Simulation summary

We ran SevenNet-l3i5 (machine-learned potential) on the (010) face of monoclinic silver telluride (9.1 Å thick) and found that its surface energy is 0.11 J/m2.

When the (010) face of lithium zinc germanate (C2/m) (5.8 Å thick) is calculated with rigid-ion Morse (force field), the surface energy is 1.71 J/m2.

We ran DFT (r2SCAN) on the (110) face of zircon-type BNbO$_{4}$ (8.7 Å thick) (remark: doubtful: it includes the strain energy of another functional's geometry) and found that its surface energy is 1.52 J/m2.

As measured, MgO (Fm-3m) has a mean surface energy of 1 J/m² (298 K, in vacuum or inert gas). We ran DFT-PBE on the (11-20) face of h-BN-type magnesium oxide (5.2 Å thick) (remark: doubtful: it includes the strain energy of another functional's geometry) and found that its surface energy is 1.13 J/m2.

When the (11-20) surface of Cd2SSe (P3m1) (8.6 Å film) is calculated with PET-OMAD-S+D3(BJ) (machine-learned potential), the surface energy is 0.55 J/m2.

When the (11-20) face of β-potassium bismuth sulfide (8.2 Å thick) is calculated with DFT-PBEsol, the surface energy is 0.36 J/m2.

When the (11-20) face of ordered Ga$_{0.5}$Al$_{0.5}$P (R3m) (5.8 Å thick) is calculated with DFT-PBE, the surface energy is 0.88 J/m2.

When the (10-10) face of AuCuSb$_{2}$ (P-3m1) (11.1 Å thick) is calculated with DFT-PBEsol, the surface energy is 0.52 J/m2.

We ran DFT (LDA) on the (001) surface of rock-salt ScN (Fm-3m) (4.5 Å film) (remark: doubtful: it includes the strain energy of another functional's geometry) and found that its surface energy is 1.53 J/m2.

When the (010) face of TaVO$_{5}$ (P2$_{1}$/m) (3.7 Å thick) is calculated with PET-OMat-S+D3(BJ) (machine-learned potential), the surface energy is 0.65 J/m2.

When the (110) surface of Nb2Mo3 (C2/m) (12.7 Å film) is calculated with DFT (LDA) (remark: doubtful: it includes the strain energy of another functional's geometry), the surface energy is 3.27 J/m2.

When the (010) surface of PbCd4S5 (C2/m) (5.8 Å film) is calculated with WC, the surface energy is 0.89 J/m2.

We ran MACE-MPA-0 (machine-learned potential) on the (100) face of titanium orthosilicate (Cmmm) (6.2 Å thick) and found that its surface energy is 0.38 J/m2.

When the (010) face of ordered Ta$_{0.5}$Nb$_{0.5}$Al$_{3}$ (C2/m) (5.7 Å thick) is calculated with DFT-PBEsol, the surface energy is 2.19 J/m2.

We ran SevenNet-l3i5 (machine-learned potential) on the (010) face of gold(III) oxide (Fdd2) (9.7 Å thick) and found that its surface energy is 0.86 J/m2.

We ran DFT (LDA) on the (001) face of rock-salt magnesium telluride (9.0 Å thick) (remark: doubtful: it includes the strain energy of another functional's geometry) and found that its surface energy is 0.45 J/m2.